At the DFT (PBE) level, a sheet of WTe2 (-1.6% uniaxial strain in its plane, at right angles to a shortest lattice vector) shows an E(ε) − E(0) of 2.631 meV per atom and a uniaxial stress (tension positive) of -1.436 N/m.